{"formula": "Hf2AgCu", "sg": "P4mm", "xc": "LDA", "ΔE_f [eV per atom]": -0.15}
{"formula": "tetragonal Nb4CuAl", "sg": "I422, no. 97", "xc": "PBEsol+DMFT", "computed bandgap energy [eV]": 0.00}
{"formula": "tetragonal Y2VAsO8", "sg": "I-4m2, no. 119", "xc": "LDA", "total (electronic + ionic) dielectric constant": 10.1}
{"formula": "orthorhombic ZnCd2S3", "sg": "Cmc2_1, no. 36", "xc": "PBEsol", "lowest Γ-point phonon frequency excluding acoustic modes (imaginary reported as negative) [cm^-1]": 47.41, "direction-averaged optical dielectric constant": 6.197, "zero-frequency electronic refractive index (directional average)": 2.489}